Computed values

Calculations on orthorhombic ordered MoAs$_{0.5}$P$_{0.5}$ in Pmc2$_1$ with DFT-PBEsol yield a V/N of 15.0 Å3/atom.
Calculations on tetragonal Y$_3$ScAl$_4$ in P4/mmm with DFT-PBEsol yield a formation energy of -0.44 eV/atom.
Calculations on sulfur on the oxygen site in orthorhombic Cu$_2$OCl$_2$ in Fddd (substitution level 1/6) with DFT-r2SCAN yield a DOS within ~0.4 eV of E$_F$ of 0.642 states/eV per atom.
With DFT-HSE06, we obtain for monoclinic Cu$_2$HfSe$_3$ in C2/m an a of 19.23 Å, a unit cell dimension b of 3.874 Å, a cell parameter along the c axis of 6.890 Å, a mass density of 7.060 g/cc, a nearest-neighbor distance averaged over all atoms of 2.444 Å and a conventional-cell β of 95.94 degrees.
With DFT-PBEsol, we obtain for monoclinic Cu$_4$Ag$_3$In$_3$Sn$_2$ in Cm a V/N of 19.3 Å3/atom.
Calculations on the (001) surface of K2NiF4-type K2CoF4 in I4/mmm (13.0 Å film) with DFT-r2SCAN yield a work function Φ of 2.64 eV.
Calculations on a neutral missing bismuth atom in trigonal RbGaBiH in P3m1 (calculated in a cell of 36 atoms) with DFT (LDA) yield a theoretical energy separation between the highest filled and lowest empty states of 0.000 eV.
Calculations on a neutral missing nitrogen atom (next to 4 Ga) in rhombohedral Ga$_4$AlN$_2$As$_3$ in R3m (30 atoms per supercell, pure elements as reference) with vdW-DF2 (remark: doubtful: it includes the strain energy of another functional's geometry) yield an E$_{form}$ of 0.19 eV.
With DFT-r2SCAN, we obtain for the neutral copper interstitial in tetragonal ordered LiIn$_{0.5}$Al$_{0.5}$Se$_2$ in I$\bar{4}$2m (40 atoms per supercell, pure elements as reference) an E$_{form}$ of 1.85 eV.
Calculations on Re substituting for Ta in beta-Li3TaO4 in C2/c (1 in 4) with DFT (LDA) (remark: doubtful: it includes the strain energy of another functional's geometry) yield a substitution energy E$_{sub}$ of 6.00 eV.
Calculations on neutral antisite selenium on the tellurium sublattice (site 2 of 4) in monoclinic Hg$_6$ZnSe$_3$Te$_4$ in Cm (42 atoms per supercell, pure elements as reference) with DFT-r2SCAN yield an E$_{form}$ of -0.16 eV.
Calculations on a sheet of monoclinic TaTe$_3$ in P2$_1$/m (1 ML) with optB86b-vdW yield a work function Φ of 4.57 eV.
With DFT-r2SCAN, we obtain for zinc on the nickel site (site 2 of 2) in rhombohedral ScSbNi$_2$O$_6$ in R3 (substitution level 1/8) an a of 5.174 Å, a cell parameter along the c axis of 14.07 Å, an average distance from the dopant site to its 6 nearest neighbors of 2.150 Å and a relative change in mean atomic volume of 0.418 %.
Calculations on CoNi7 in P-6m2 with DFT (LDA) yield a DOS within ~0.4 eV of E$_F$ of 1.580 states/eV per atom, a spin polarization near the Fermi level of -64.68 % and a maximum atom-resolved spin moment of 1.670 Bohr magnetons.
Calculations on Br substituting for Te in V2Te in P4/nmm (1 in 8) with DFT-r2SCAN yield a DOS within ~0.4 eV of E$_F$ of 0.777 states/eV per atom.
Calculations on a neutral missing selenium atom (4-fold site) in triclinic CrRh$_2$Se$_4$ in P$\bar{1}$ (28 atoms per supercell, pure elements as reference) with DFT-PBEsol yield an E$_{form}$ of 2.20 eV.
With DFT-r2SCAN, we obtain for neutral antisite niobium on the tantalum sublattice in tetragonal ordered Ta$_{0.2}$Nb$_{0.8}$Mo in P4/mmm (calculated in a cell of 40 atoms) a DOS within ~0.4 eV of E$_F$ of 0.702 states/eV per atom.
With PBEsol+DMFT, we obtain for Cu substituting for Sc (site 2 of 2) in Sc2S3 in Fddd (1 in 16) a largest lasting magnetic moment of any d shell in the paramagnetic regime of 0.020 Bohr magnetons and a max. instantaneous d moment of 0.225 Bohr magnetons.
Calculations on monoclinic NiMoAlB$_2$ in C2/m with DFT-PBEsol yield a formation energy of -0.24 eV/atom.
With GAM, we obtain for Ag substituting for Ta in TaS2 in R-3m (1 in 8) a DOS within ~0.4 eV of E$_F$ of 0.466 states/eV per atom.
With DFT-r2SCAN, we obtain for Nb3N in Pnma a V/N of 15.1 Å3/atom.
With GW (G₀W₀@r²SCAN), we obtain for KGaPH in P3m1 a theoretical largest spacing between adjacent energy levels near the Fermi level of 3.113 eV and a theoretical energy separation between the highest filled and lowest empty states of 3.113 eV.
Calculations on the trigonal CeTi$_2$O$_6$(11$\bar{2}$0) surface in P$\bar{3}$1m (film 7.6 angstroms in thickness) with r²SCAN+rVV10 yield a CBM depth below vacuum of 5.26 eV.
Calculations on nitrogen on the oxygen site (site 2 of 5) in monoclinic La$_2$BiO$_5$ in C2 (substitution level 1/20) with DFT-r2SCAN yield a cell spin magnetic moment of 1 Bohr magnetons and a maximum atom-resolved spin moment of 0.768 Bohr magnetons.
Calculations on germanium on the bismuth site in monoclinic YBiO$_3$ in C2/c (substitution level 1/8) with DFT-HSE06 yield an a of 10.43 Å, a unit cell dimension b of 6.266 Å, a cell parameter along the c axis of 10.63 Å, an average distance from the dopant site to its 3 nearest neighbors of 1.803 Å and a relative change in mean atomic volume of -0.002 %.
Calculations on the tetragonal CrSi(101) surface in P4/nmm (film 10.3 angstroms in thickness) with DFT-PBEsol yield a work function Φ of 4.78 eV. Experimentally, CrSi (P213) has a work function of 3.47 eV (298 K).
With DFT-r2SCAN, we obtain for neutral antisite niobium on the tantalum sublattice in cubic TaNb$_6$In in Pm$\bar{3}$ (calculated in a cell of 32 atoms) a mean radial shift ⟨Δr⟩ of the defect's first neighbours (negative if inward) of 0.005 Å and a max. displacement of host atoms of 0.007 Å.
Calculations on the tetragonal SrGaAlS$_4$(100) surface in P4/nbm (film 11.0 angstroms in thickness) with TM yield a CBM depth below vacuum of 3.40 eV.
Calculations on antimony on the tellurium site (site 1 of 5) in monoclinic Cd$_4$Zn$_2$STe$_5$ in Cm (substitution level 1/15) with DFT-PBEsol yield a theoretical largest spacing between adjacent energy levels near the Fermi level of 0.356 eV and a theoretical energy separation between the highest filled and lowest empty states of 0.000 eV.
With HSE12s, we obtain for the (001) surface of Ba5P4 in Cmce (12.5 Å film) a theoretical E$_g$^dir of 1.321 eV.
With DFT-r2SCAN, we obtain for Mg substituting for Ti in Ti2Pd2InGa in P-6m2 (1 in 12) a DOS within ~0.4 eV of E$_F$ of 0.622 states/eV per atom.
With DFT-r2SCAN, we obtain for a (100) film of Pt$_2$Al (thickness ≈ 11 Å) a DOS within ~0.2 eV of E$_F$ of 0.372 states/eV per atom.